Simulation summary

a-GaZnO (Ga:Zn = 1:1), O atom (neighbours Ga at 1.85 Å (which has 4 O), Ga at 1.94 Å (5 O), Ga at 2.01 Å (5 O)), pristine structure from quench run 2, 1 eV line broadening, absolute energy scale set by the measured peak of ZnO | r2SCAN with a full core hole (remark: such values missed their lab check; a learned potential made the glass) | onset of the O K-edge absorption (where the cross-section reaches 0.25 Mb) 532.47 eV | centroid of the O K-edge absorption (over 528 to 548 eV) 538.84 eV | peak energy of the O K-edge absorption (1st of 4 peaks) 534.0 eV | peak energy of the O K-edge absorption (2nd of 4 peaks) 537.0 eV | peak energy of the O K-edge absorption (3rd of 4 peaks) 540.1 eV | peak energy of the O K-edge absorption (4th of 4 peaks) 541.5 eV
amorphous In-Ga-Zn oxide (In:Ga:Zn = 1:3:6), O atom (bonded to 1 Ga and 3 Zn; 3.04 Å from the defect) at an O vacancy holding two H (charge 0; as two H on metals; the missing O was bonded to 4 Zn; nearest metals Zn at 1.8 Å, Zn at 2.1 Å, Zn at 2.4 Å, Zn at 2.8 Å and Ga at 3.4 Å) | LAK on r2SCAN geometries (remark: such values missed their lab check; a learned potential made the glass) | quadrupole coupling C_Q of ¹⁷O 3.94 MHz
α-Al$_2$O$_3$, Hf-vacancy pair (Hf$_{Al}$–V$_{O}$), most stable configuration of each charge state | DD-r2SCAN (remark: the supercell may bias an open shell's anisotropy; not checked against measurements) | slope of the formation energy with tensile biaxial strain in the (001) plane (charge 0) -216 meV/% | slope of the formation energy with tensile strain under uniaxial stress along [100] (charge 0, minimum over orientations) -96 meV/% | slope of the formation energy with tensile strain under uniaxial stress along [100] (charge 0, maximum over orientations) -37 meV/%
reaction Ru(Me-amd)2(CO)2* → Ru(Me-amd)2(CO)* + CO* on Ru(0001) precovered with 15.7 Zn per nm², 1.59 nm² cell, Me-amd: N,N'-dimethylacetamidinate | r2SCAN+rVV10//rev-vdW-DF2 (remark: the same calculation in rev-vdW-DF2 missed its lab check on clean surfaces' barriers) | activation barrier from the adsorbed reactant 0.94 eV | energy of the transition state relative to the gas-phase reactant 0.17 eV
diffusion of the Al self-interstitial along the coincidence interface of Al3Sc(111) with N-terminated wurtzite AlN(000-1), 4:13 coincidence cell, rotation angle 13.9°, AlN strained by 3.2% and 3.2% | RPBE (remark: the same calculation in r2SCAN missed its lab check; an idealized interface) | migration barrier (along [10-1]) 1.31 eV | migration barrier (along [-12-1]) 1.31 eV | migration barrier in the easiest direction minus the bulk's 1.26 eV | migration barrier in the easiest direction minus the bulk's, plus the segregation energy -1.41 eV
hexagonal GaN, As-B pair (As$_{N}$–B$_{Ga}$), charge 0, Cs symmetry, local vibrational mode: the 3rd highest of 5, in a phonon gap | HSE06 at r2SCAN's lattice (remark: its lab check passed, but had no case like this) | harmonic wavenumber 448 cm-1
a-InGaO (In:Ga = 1:2), O atom (bonded to 1 In and 2 Ga at 1.86 to 2.26 Å), pristine, quenched model 3 | LAK on r2SCAN geometries (remark: such values missed their lab check; a learned potential made the glass) | quadrupole coupling C_Q of ¹⁷O 5.10 MHz
RuSi in No. 221, fully relaxed (112)[11-1] shear deformation | r2SCAN (remark: not checked against measurements; in r2SCAN an instability sets in before the peak) | engineering shear strain at the peak stress 24.5 %
ordinary Si-Si bond with an additional hydrogen atom close to the interface between SiO$_2$ and Si$_{0.75}$Ge$_{0.25}$(001) coherently strained to Si, 1.5 angstroms inside the Si$_{0.75}$Ge$_{0.25}$ from interface 1 | TASK (remark: one site in one model; shallow levels aren't counted; the passivant doesn't stay bonded at the defect; the defect moves or rebonds away from this site) | stable charge with the Fermi level at the VBM of Si0.75Ge0.25 0.00 e | stable charge with the Fermi level at the CBM of Si0.75Ge0.25 -1 e
alpha-quartz SiO$_2$ in No. 154, Hf-Mg pair (Hf$_{Si}$–Mg$_{Si}$), most stable configuration of each charge state | DD-r2SCAN (remark: the supercell may bias an open shell's anisotropy; depends on the cell's size; not checked against measurements) | lowest principal value of the elastic dipole (positive if it expands the crystal) (charge -1, Fermi level at the valence band top) -10.1 eV | middle principal value of the elastic dipole (positive if it expands the crystal) (charge -1, Fermi level at the valence band top) 8.0 eV | highest principal value of the elastic dipole (positive if it expands the crystal) (charge -1, Fermi level at the valence band top) 21.5 eV
non-crystalline In–Ga–Zn oxide with [In]:[Ga]:[Zn] = 1:4:1, In atom (with a share of the trapped electrons; neighbours O at 2.11, 2.30, 2.44 and 2.55 Å; nearest metal Ga at 2.75 Å; 3.47 Å from the defect) at interstitial H (charge -1; as a hydroxyl; nearest metals Ga at 2.5 Å, Zn at 2.7 Å, In at 2.7 Å, Ga at 3.0 Å and In at 3.0 Å) | LAK on r2SCAN geometries (remark: such values missed their lab check, which had only other elements; a learned potential made the glass; it may ionize in a larger cell; metals trap two of the electrons, and in HSE06 such forms are almost never as stable as charge +1; includes a lasting rearrangement of the glass) | quadrupole coupling C_Q of ¹¹⁵In -412 MHz | field-gradient asymmetry η 0.68
MoBr$_4$ adsorbed on the silicon-terminated (112) face of tetragonal MoSi$_2$ already covered with 5.6 iodine atoms per square nanometer, supercell area of 1.24 nm² | optB88-vdW//rev-vdW-DF2 (remark: the same calculation in rev-vdW-DF2 missed its lab check on clean surfaces; the surface itself rearranges; the layer rearranges into a higher form than its reference, and a lower one may exist; the search may have missed a lower arrangement of the layer) | adsorption energy (negative if bound) -0.15 eV